Simulation summary

1. Bi$_{3}$Cl$_{2}$F$_{3}$O$_{2}$ [P$\bar{1}$, triclinic], (001) slab: r²SCAN+rVV10 surface energy 0.3 J m-2
2. C15 LuRh$_{2}$ [Fd$\bar{3}$m, cubic], (100) slab, another cut: DFT-r2SCAN surface energy 2.1 J m-2